DFT results

Compound & Symmetry & Case & Functional & Remark & Result \\
\hline
silicon & Fd3̄m & positive (interstitial-type) Frank partial with an Ru interstitial, Burgers vector 1/3⟨111⟩, line along ⟨110⟩, fault plane (111), core structure: 5/7 ring, with every atom fourfold, one defect per 15.4 Å of line & DFT-r2SCAN & this method missed its lab check & Eb to the dislocation (q = 0, Eb > 0 attractive) 1.19 eV \\
gallium arsenide & F4̄3m & Be_i at the As-terminated core of the 30° Shockley partial, Burgers vector 1/6⟨112⟩, line along ⟨110⟩, glide plane (111), core structure: glide set, with its core atoms paired along the line, one defect per 16.0 Å of line & DFT-r2SCAN & this method missed its lab check in Si & segregation energy to the dislocation with EF at VBM + 0.1 eV, sign chosen so that positive means attraction 1.21 eV; segregation energy to the dislocation with EF at VBM + 0.65 eV, sign chosen so that positive means attraction 2.12 eV \\
silicon carbide & F4̄3m & substitutional Nb on the Si site at a perfect screw dislocation, Burgers vector 1/2⟨110⟩, line along ⟨110⟩, core structure: glide set, reconstructed with a double period, one defect per 12.3 Å of line & HSE06 on r²SCAN geometries & the same calculation in r2SCAN missed its lab check in Si & segregation energy to the dislocation with EF at VBM + 0.49 eV, sign chosen so that positive means attraction 1.25 eV; segregation energy to the dislocation with EF at VBM + 2.23 eV, sign chosen so that positive means attraction 1.82 eV \\
indium phosphide & F4̄3m & oxygen on the phosphorus sublattice at the In-core 30° Shockley partial dislocation, Burgers vector 1/6⟨112⟩, line along ⟨110⟩, glide plane (111), core structure: glide set, with its core atoms paired along the line, one defect per 16.7 Å of line & DFT-r2SCAN & this method missed its lab check in Si; includes the potential of a charged line, which depends on the cell & segregation energy to the dislocation with EF at VBM + 0.56 eV, sign chosen so that positive means attraction 0.77 eV; segregation energy to the dislocation with EF at VBM + 1.01 eV, sign chosen so that positive means attraction 0.62 eV \\
GaP & F-43m & As on Ga's site at the Ga core of the 30° Shockley partial, Burgers vector 1/6⟨112⟩, line along ⟨110⟩, glide plane (111), core structure: glide set, with its core atoms paired along the line, one defect per 15.4 Å of line & HSE06 on r²SCAN geometries & the same calculation in r2SCAN missed its lab check in Si; includes the potential of a charged line, which depends on the cell & binding energy to the dislocation (positive = attractive) for a mid-gap Fermi level, charge state +2 at the core and +1 in the bulk 1.65 eV; Eb to the dislocation (q = +2, Eb > 0 attractive) 1.97 eV; Eb to the dislocation (q = +1, Eb > 0 attractive) 1.53 eV \\